Crystal; Space group; Theory; Epitaxial strain on MoS₂(0001) (best simple symmetry-preserving lattice match) [%]
Sb₁₀Se₃; #166; r2SCAN+rVV10; 24.95